Calculated properties

Q: What does EAM (force field) give for PtPd15 (space group No. 187)?
A: The single-crystal elastic constant C44 is 37.32 GPa, the VRH Poisson's ratio is 0.376, the speed of sound (longitudinal, polycrystalline) is 4.568 km/s, the transverse sound velocity vt of the polycrystalline aggregate is 2.035 km/s and the Debye characteristic temperature from elastic data is 278.4 K.

Task: estimate the PET-OMAD-S (machine-learned potential) result for ordered In0.75Ga0.25N (space group No. 221).
Answer: Hill shear modulus 106.5 GPa, Young's modulus E in the Hill approximation 266.4 GPa, single-crystal elastic constant C11 281.2 GPa, single-crystal elastic constant C12 127.2 GPa, single-crystal elastic constant C44 132.3 GPa and VRH Poisson's ratio 0.251

Task: estimate the GGA-PBEsol result for Ge4Si3C (space group No. 160) (-3% biaxial strain parallel to (11-20)).
Answer: mean atomic volume 18 Å³/atom

Task: estimate the r²SCAN result for AuPd4Sb (space group No. 166).
Answer: density ρ 10.79 g/cm^3, ⟨dNN⟩ 2.603 Å, unit-cell parameter a 4.392 Å, lattice parameter c 20.58 Å and average distance from the Pd site to its first coordination shell 2.734 Å

Task: estimate the r²SCAN result for Al5N3As2 (space group No. 139) (remark: doubtful).
Answer: refractive index n (λ = 589 nm) 2.745 and optical constant k at λ = 193 nm 2.312

Task: estimate the PET-OMat-S (machine-learned potential) result for La3RuSn (space group No. 221).
Answer: mean atomic volume 32 Å³/atom

Task: estimate the GGA-PBEsol result for Co2Sn3Pb (space group Pn-3m) (remark: doubtful).
Answer: DOS within ~0.4 eV of EF 0.694 states/eV per atom

Q: What does r2SCAN+D3(BJ) give for HfZr3Se6Te2 (space group No. 156) (under 4.5 GPa pressure)?
A: The mean atomic volume is 24 Å³/atom.